Computed values

MS0 run on PtPd12Bi3 (P4/mmm), neutral Pt-on-Pd antisite (site 3 of 5), 32-atom cell, from the pure elements (remark: doubtful: it includes the strain energy of another functional's geometry) finished: defect formation enthalpy ΔH_f = 0.41 eV
HSE06 run on tetragonal Al5Pt4Rh(101) (P4/m, tetragonal), 8.5 Å thick layer (remark: doubtful: it includes the strain energy of another functional's geometry) finished: surface energy = 1.63 J m-2
r2SCAN run on tetragonal Zn4Cu3La2Mg (P-4m2, tetragonal) finished: cell length a = 4.182 Å, c-axis length = 10.97 Å
SevenNet-l3i5 (machine-learned potential) run on cubic Co3Si (Fm-3m, cubic), Al_Si center, site fraction 1/8 finished: ΔE_sub = -0.04 eV
N12 run on corundum-type In2O3 (R-3c), Au substituting for In, 3.57% Au finished: net μ_spin per cell = 2 Bohr magnetons, maximum site-projected spin moment = 0.791 Bohr magnetons
HSE06 run on triclinic CaSi2O5 (P-1, triclinic), In_Si center (site 5 of 5), site fraction 1/8 finished: calculated max. energy gap near E_F = 2.971 eV, calculated energy gap between occupied and unoccupied states = 2.479 eV, net μ_spin per cell = 1 Bohr magnetons, maximum site-projected spin moment = 0.573 Bohr magnetons
r2SCAN run on rhombohedral Y8GeAs4S3 (R-3m, rhombohedral), Al_As center (site 2 of 2), site fraction 1/8 finished: ΔE_sub = 3.99 eV
PET-OMat-S (machine-learned potential) run on monoclinic ZrCr2S4 (C2/m, monoclinic) finished: arithmetic mean of the Voigt and Reuss shear moduli = 46.52 GPa, Young's modulus (Voigt–Reuss–Hill average) = 114.0 GPa, ν_H = 0.225, polycrystalline longitudinal sound velocity = 5.575 km s⁻¹, transverse acoustic velocity v_T in polycrystalline form = 3.320 km s⁻¹, Debye temperature Θ_D from the average sound velocity = 416.1 K
LDA run on α-zinc orthovanadate (remark: doubtful: it includes the strain energy of another functional's geometry) finished: ΔH_f = -2.18 eV/atom
optB88-vdW run on Nb3Au (P4/mmm), (110) surface, 4.8 Å film finished: WF = 4.04 eV
r2SCAN+rVV10 run on paratellurite (tellurium dioxide), Ag_Te center, site fraction 1/16 finished: net μ_spin per cell = 1 Bohr magnetons, maximum site-projected spin moment = 0.114 Bohr magnetons
r2SCAN run on orthorhombic ordered Mg0.5Cd0.5S0.5Se0.5(100) (Pmn2_1, orthorhombic), 4.2 Å thick layer finished: electron affinity = 3.31 eV